Simulation summary

Formula; Symmetry; Method; Enthalpy of formation [eV/atom]
YNb2Ge2; I4/mmm, tetragonal; r2SCAN meta-GGA; -0.69
Ru2GaAl; P4/mmm; DFT (PBEsol); -0.48